First-principles data

Na2LiTaNb2O6 in R3m; HSE06; calculated E_g^dir: 2.09 eV
In2AlSb3 in I-4m2; HSE06; calculated E_g^dir: 0.94 eV
Au3NbTe4 in P-43m; HSE06; calculated E_g^dir: 1.76 eV
LiCu2TaTe4 in P-42m; HSE06; calculated E_g^dir: 2.08 eV
KPbInMoO6 in R3; HSE06; calculated E_g^dir: 3.53 eV
PtS in P42/mmc; HSE06; calculated E_g^dir: 1.76 eV; vs experiment: optical gap 0.8 eV (tetragonal, B17, polycrystal)
ZnGaAlO4 in Imma; HSE06; calculated E_g^dir: 5.18 eV; calculated band gap including spin-orbit coupling: 5.10 eV
Na2MgCdP2 in P3m1; r2SCAN; calculated E_g^dir: 1.08 eV